Computed values

| Formula | Space group | Case | Method | Remark | Result |
|---|---|---|---|---|---|
| aluminum niobate (AlNbO4) | I-4m2 | - | DD-r2SCANH | - | theoretical energy band gap 3.8 eV |
| Ga4CdP4Se | R3m | - | HISS+SOC | - | theoretical smallest direct gap 2.443 eV |
| ordered Zr3In0.5Ga0.5 | Pm-3 | - | SevenNet-l3i5 (machine-learned potential) | - | aggregate compressional wave velocity V_P 4.124 km s⁻¹; speed of sound (shear waves, polycrystal) 1.847 km s⁻¹; Debye temperature from elastic constants 221.9 K |
| TiWPtAl3 | Amm2 | -3% uniaxial strain along [010] | HISS | - | volume 15 Å3/atom |
| 1T-hafnium disulfide | - | [11-20] axis strained uniaxially by -3% | BEEF-vdW | - | elastic strain energy 9.210 meV per atom; axial stress under uniaxial loading (tensile positive) -4.089 GPa |
| BiLaCs2Se4 | P2/m | - | r2SCAN meta-GGA | - | electron effective mass m* 0.35 mₑ |
| TiAu4 | I4/mmm | - | HSE06 hybrid DFT | doubtful: it relaxed to a cell whose proportions differ from the given one's by over 8% | density of states within about 0.2 eV of the Fermi energy 0.283 states/eV per atom |
| VTa5CN5 | P3m1 | - | HSE06 hybrid DFT | - | volume 10 Å3/atom |
| orthorhombic lead(II) bromide | - | at 2 GPa | PET-OMAD-S (machine-learned potential) | - | B_0 35 GPa |
| LiO | P42/mnm | - | GGA-PBEsol | - | optical reflectivity at a wavelength of 589 nm 6.639 %; refractive index n (λ = 589 nm) 1.694; 589 nm extinction coefficient 0.000; refractive index n (λ = 193 nm) 2.121; 193 nm extinction coefficient 0.074 |
| ordered ZrS0.75Se0.25Te | P3m1 | - | HSEsol+SOC | - | theoretical energy band gap 0.0 eV |
| CuPtLa2C | P4/mmm | - | SevenNet-0 (machine-learned potential) | - | volume 23 Å3/atom |